Crystal & System & Method & Remark & Result \\
\hline
α-cristobalite SiO₂(101) with 4.9 single Si-OH groups per nm² & reaction O-Sb(OEt)2* + Sb(SiMe3)3 → O-Sb(OEt)(Sb(SiMe3)2)* + SiMe3(OEt) (ligand swap with a co-reactant; following O-H* + Sb(OEt)3 → O-Sb(OEt)2* + EtOH; the grafted Sb is bonded to one O of the surface), 1.63 nm² slab cell & HSE06-D3(BJ)//r²SCAN+rVV10 & not checked against measurements & adsorption energy before reaction (negative if bound) -1.08 eV; reaction energy (from the separated reactants to the separated products) -0.87 eV; reaction energy (from the separated reactants to the separated products, at the best site found) -1.20 eV; reaction energy (from the separated reactants to the adsorbed products, before desorption) -0.65 eV \\
diffusion of the pair of substitutional Ti and a vacancy on Ni sites along the Σ7 (321)[-111] symmetric tilt grain boundary in CsCl-type NiAl & - & PBEsol & not checked against measurements & segregation energy from the same defect in bulk NiAl (negative if bound) -1.11 eV \\
a 5-atom Mg cluster on Ru(0001) & lowest heaped or upright form & r²SCAN+rVV10 & the program warned about an electronic state & shortest Mg-Mg distance within the cluster 2.98 Å; shortest distance to a surface Ru atom 2.62 Å; net Bader charge on the cluster 3.97 e; net Hirshfeld spin moment on the cluster 0.0 μB; adhesion energy against the free cluster frozen in this shape (positive if bound) 10.20 eV \\
β-Si₃N₄(0001) with surface group densities of 6.0 nm⁻² for NH₂ and 6.0 nm⁻² for NH & etch step (*N)2(*NH)Si(CF3) + HF(g) → (*N)2(*NH)SiF + CHF3(g) (HF replacing CF3), periodic slab with a lateral area of 1.50 nm² & r²SCAN+rVV10 & charges from the smooth valence density & Bader charge of the reacting Si atom at the transition state 2.89 e; Bader charge of the reacting C atom at the transition state 1.41 e; Bader charge of the reacting F atom at the transition state -0.80 e; Bader charge of the reacting H atom at the transition state 0.59 e \\
single Al adatom on 1L-MoTe₂ & - & transition-state theory on rev-vdW-DF2 with r²SCAN+rVV10's prefactor & the same calculation in r2SCAN+rVV10 missed its lab check on barriers; the program warned about an electronic state; only a scale, as the barrier is under 3 kT & rate per path of hopping in the easiest direction (400 °C) 2.9e+11 s⁻¹ \\
H/Si(100)-(2×1) at 1 ML coverage (one H on each dimerized Si) & band of the C-C stretch of CH3 bonded to C (mixed with the rock of CH3 bonded to C; the 3rd highest in wavenumber of 3 such; 4 modes per cell) at the reacting site after the step Si-H* + Hf(NEt2)4 → Si-Hf(NEt2)3* + HNEt2, lateral cell size 1.2 nm² & PBEsol & the product may have lower forms & mean length of the stretching bonds 1.519 Å \\
As on Ga's site with added H near the interface of Al2O3 on cation-terminated In0.5Ga0.5As(001) & 3.1 Å inside In₀.₅Ga₀.₅As from interface 1, the cation-terminated top In₀.₅Ga₀.₅As (001) surface capped by Al₂O₃ & HSE06 & one site in one model; the passivant doesn't stay bonded at the defect; not checked against measurements & binding energy (positive if bound) relative to a free H atom (charge +1 before and after) 2.06 eV; binding energy (positive if bound) relative to a free H atom (Fermi level at the VBM of In0.5Ga0.5As) 1.83 eV; binding energy (positive if bound) relative to a free H atom (Fermi level at mid-gap of In0.5Ga0.5As) 2.06 eV \\
H-terminated diamond(110) & reaction NH2(g) + H* → NH3(g) (abstraction by a radical) at a surface C atom, 1.07 nm² slab cell & transition-state theory on HSE06-D3(BJ)//r²SCAN+rVV10 & r2SCAN+rVV10 missed its lab check on barriers & log10 of the rate of crossing the barrier in s⁻¹ (from the gas at 1 Torr, per free site, 700 °C) 3.4; log10 of the rate of crossing the barrier in s⁻¹ (from the gas at 1 Torr, per free site, 900 °C) 3.5; log10 of the rate of crossing the barrier in s⁻¹ (from the gas at 1 Torr, per free site, 1100 °C) 3.7 \\
amorphous InGaO_x (In/Ga = 1/1) & Ga atom (neighbours O at 1.82, 1.84 and 1.88 Å; H at 1.56 Å; nearest metal Ga at 2.98 Å; 1.56 Å from the defect) at an O vacancy holding one H (charge -1; as H on metal; the missing O was bonded to 2 In and 1 Ga; nearest metals Ga at 1.9 Å, In at 2.3 Å, In at 2.5 Å, In at 3.6 Å and Ga at 3.7 Å) & r²SCAN ΔSCF & not checked against measurements; a learned potential made the glass; it may ionize in a larger cell; metals trap two of the electrons, and in HSE06 such forms are almost never as stable as charge +1; without the cell's charged background, about 0.2 eV higher per unit of positive charge & core-level Ga 2p binding-energy shift (relative to its element's mean in the defect-free film) -0.18 eV \\
hydrolysis of the Si–F bond in Si(SiH₃)₃–F (a cluster model of halogen-etched silicon) in aqueous solution & microsolvated by 6 additional waters, in pure water, associative channel & ωB97M-V/SMD//B3LYP-D4 & this method missed its lab check; no saddle was found, so a constrained structure stands in for it & electronic energy of the second transition state relative to the separated reactants (Si-F breaks) -1.4 kJ/mol \\
polar orthorhombic (Pca21) Hf0.5Zr0.5O2 with Lu on 6.25% of the cation sites and compensating vacancies on 1.56% of the O sites & (111) film at -2% biaxial strain, one quasi-random Hf15Zr15Lu2O63 cell, uniform polarization reversal with the polar and spacer layers swapping roles & HSE06 on r²SCAN+rVV10 geometries & not checked against measurements & switching barrier 40.8 meV per formula unit \\
gaseous SeO(OH) & name: hydroxooxoselenium & G0W0@ωB97X-D3(BJ)//ωB97X-D3(BJ) & not checked against measurements & binding energy of occupied level 7 (counted from the highest, with levels of like energy grouped) 13.9 eV; binding energy of occupied level 8 (counted from the highest, with levels of like energy grouped) 13.9 eV; binding energy of occupied level 9 (counted from the highest, with levels of like energy grouped) 14.9 eV; binding energy of occupied level 10 (counted from the highest, with levels of like energy grouped) 15.2 eV; binding energy of occupied level 11 (counted from the highest, with levels of like energy grouped) 17.4 eV; binding energy of occupied level 12 (counted from the highest, with levels of like energy grouped) 21.5 eV \\
amorphous GaZnO_x (Ga/Zn = 5/1) & Zn atom (bonded to 5 O at 1.89 to 2.44 Å), quenched, defect-free, sample ID 3 & LAK on r²SCAN geometries & such values missed their lab check; a learned potential made the glass & quadrupole coupling C_Q of ⁶⁷Zn -28.5 MHz \\
adsorbed C₂H₅ → adsorbed CH₃CH + adsorbed H on η2-CuAl(001) with Al/Cu termination, lattice axes labelled so that b < c < a & - & rev-vdW-DF2 & - & C-H distance in the transition state (breaking bond) 1.65 Å; magnitude of the transition state's imaginary frequency (rigid slab) 1124 cm-1; net Bader charge on the adsorbate in the transition state -1.21 e; zero-point correction to the forward barrier -0.18 eV \\
amorphous SiC:H dielectric whose H atomic fraction is 42% (represented by Si₄₀C₄₄H₆₀) & reaction Si-Si + HBr → Si-Br + H-Si of one molecule with one Si-Si bond, 3-bond average, typical sites & r²SCAN on r²SCAN+rVV10 geometries & barely checked against measurements; the glass is a bond-switching model; probably about 0.2 eV too low, to judge by coupled cluster on molecules; many such bonds gave no path & transition-state energy (relative to the free gas and the empty glass) 2.15 eV; activation barrier (from the molecule's lowest state beside the bond) 1.37 eV \\
substitutional C on the Ga site near the interface of Al₂O₃ on GaN(0001) & 1.3 Å deep in GaN, interface 1, Ga-face (0001) GaN/Al₂O₃ & r2SCAN & one site in one model; shallow levels aren't counted & stable charge with the Fermi level at the VBM of GaN 1 e; stable charge with the Fermi level at the CBM of GaN 0.00 e \\